Formula; System; Functional; Remark; Shortest F–Zr separation, defect charge +2 [Å]
polar orthorhombic zirconium(IV) oxide; F interstitial defect; r2SCAN; "the guest may have taken a host atom's site; this charge state isn't settled"; 2.18